NbTa2P3, (10-10) thin film, about 10 Å thick ({11-20} on the underlying hexagonal axes), with Ti for the outermost Ta by optB88-vdW => electronic DOS in a window of about ±0.2 eV centered on the Fermi energy 0.678 states/eV per atom
GaCo4Fe3 in No. 123, neutral Ga_Fe (site 3 of 3), 32-atom cell, from the pure elements by PBEsol => formation energy -0.5 eV
cobalt(III) selenide, (0001) thin film, about 10 Å thick, with Mn for the outermost Co by PBEsol (remark: doubtful: a label or description may not fit the structure that was computed) => largest single-site spin moment (m_max) 2.757 Bohr magnetons
Ga4CaO7 in No. 15, W_Ga (site 2 of 2), 1 in 8 by HSE06 => a-axis lattice constant 13.16 Å, unit-cell parameter b 9.074 Å, cell length c 5.744 Å, average distance from the dopant site to its 4 nearest neighbors 1.946 Å, ΔV/V (per-atom volumes) 1.495 %
VLiF6 (100) in No. 12, 11.3 Å film by LDA (remark: doubtful: it includes the strain energy of another functional's geometry) => surface energy σ 0.2 J/m²
Au6RhZr2 (001) in No. 12, 6.2 Å film by r2SCAN => surface energy σ 1.6 J/m²
spinel Ti2MgO4, Mn_Ti, 6.25% Mn by PBEsol (remark: doubtful: the cells may differ in a second way, such as a distortion that only some of them made, so their differences needn't come from the stated change) => electronic DOS in a window of about ±0.4 eV centered on the Fermi energy 0.490 states/eV per atom, DOS spin polarization near EF -11.48 %
Pt6CuSb in Fm-3m, In substituting for Sb, 1 in 4 by PET-MAD-S 1.6 (machine-learned potential) => substitution energy E_sub -1.0 eV
Al2CuPt2Ru3 in No. 123 by PET-OMat-S (machine-learned potential) => V/N 14 Å³ per atom
TeSe5 in C2, neutral Te vacancy, 36-atom cell, Te-rich by PBEsol => formation energy 1.3 eV
Pd5Se4 in No. 14 by vdW-DF2 => V/N 22 Å³ per atom
ordered IrIn0.5Ga0.5 in No. 123, Pb_Ga, 1 in 8 by HSE06 => electronic DOS in a window of about ±0.4 eV centered on the Fermi energy 0.241 states/eV per atom
ordered NaBr0.2I0.8 in No. 139 by PBEsol => elastic constant C13 7.85 GPa, elastic constant C33 37.21 GPa, elastic constant C44 7.16 GPa, Poisson's ratio from the Hill-averaged bulk and shear moduli 0.269, speed of sound (longitudinal, polycrystalline) 2.865 km s⁻¹, transverse elastic wave velocity in the polycrystal 1.610 km s⁻¹
Ga2Ir2La in No. 139, neutral La_Ga, 25-atom cell by r2SCAN => electronic DOS in a window of about ±0.4 eV centered on the Fermi energy 0.395 states/eV per atom
In7Au2Sr3 in No. 12 by HSE06 => electronic DOS in a window of about ±0.4 eV centered on the Fermi energy 0.371 states/eV per atom
CdCs3Br5 in No. 140, neutral V_Cs (11-fold site), 36-atom cell by r²SCAN+D4 => total spin moment ms of the cell 1 Bohr magnetons, largest single-site spin moment (m_max) 0.293 Bohr magnetons
Al5Co6Ti in No. 65 by PBEsol => bulk modulus B 196 GPa
okayamalite (Ca2B2SiO7), (100) facet, 7.1 Å film by optB88-vdW => IP 6.1 eV
Al2GaPdLa in No. 44 by PET-MAD-S 1.6 (machine-learned potential) (remark: without LO-TO splitting) => highest optical phonon frequency at Γ 308 1/cm
lanthanum oxybromide, (101) thin film, about 14 Å thick by HSE06 => calculated energy band gap 4.1 eV
PtHf4S10 in No. 12 by vdW-DF-C09 (remark: doubtful: it includes the strain energy of another functional's geometry) => heat of formation -1.5 eV atom⁻¹
Al2Cu2Ag (100) in No. 127, 7.1 Å film by r2SCAN => E_vac − EF 4.5 eV
Zn2Ba3P4 in No. 12 by PBEsol => average nearest-neighbor distance around Zn (CN = 4) 2.497 Å
Si2Se in P21/m by BEEF-vdW => V/N 25 Å³ per atom
SnSr2I6 in No. 12, 2D sheet, 2 layers by HLE17 => electron affinity 4.5 eV
CoLaSrH6 (110) in No. 216, 10.3 Å film by HISS (remark: doubtful: it includes the strain energy of another functional's geometry) => surface energy σ 0.9 J/m²
Ba2S in No. 129, neutral N_i, 24-atom cell, Ba-rich by BLYP (remark: doubtful: it includes the strain energy of another functional's geometry) => formation energy -1.6 eV
SnZr4C2Sb (11-20) in No. 187, 8.4 Å film by LDA (remark: doubtful: it includes the strain energy of another functional's geometry) => surface energy σ 2.1 J/m²
Ir3Cr in No. 194, neutral Ir_Cr, 24-atom cell, Ir-rich by r²SCAN-L (remark: doubtful: it includes the strain energy of another functional's geometry) => formation energy 0.5 eV
Tl2RbCsI4 in No. 10, Ba_Cs, 1 in 4 by LDA => calculated widest band gap in the vicinity of the Fermi level 2.719 eV, calculated E_gap (HOMO-LUMO) 0.000 eV
Rh2NdP2 in No. 129 by PBEsol => a-axis lattice constant 4.096 Å, cell length c 9.502 Å, D_calc 8.582 g/cc, average distance from each atom to its closest neighbor 2.499 Å, shortest nearest-neighbor distance 2.321 Å
ordered CdS0.75Te0.25 in No. 8 by r2SCAN => heat of formation -0.7 eV atom⁻¹